Q: What does r2SCAN give for orthorhombic Zr$_{2}$MnCu in Immm?
A: The N(E) within ~0.4 eV of E$_{F}$ is 0.778 states/eV per atom and the ΔE relative to the P4/mmm ordered structure (33% unlike pairs) is 27.02 meV/atom.

Task: estimate the PBEsol result for orthorhombic CsRbCd$_{2}$SbAs in Imm2.
Answer: N(E) within ~0.4 eV of E$_{F}$ 0.095 states/eV per atom

Q: What does PBEsol give for monoclinic AgAuCu$_{4}$ in C2/m (-1% uniaxial deformation along [010])?
A: The N(E) within ~0.4 eV of E$_{F}$ is 0.282 states/eV per atom, the energy relative to the unstrained structure is 0.226 meV/atom and the uniaxial stress (+ tensile, − compressive) is -0.613 GPa.

Task: estimate the rVV10 result for TiWAl10 in P312.
Answer: N(E) within ~0.4 eV of E$_{F}$ 0.508 states/eV per atom and spin polarization near the Fermi level -1.84 %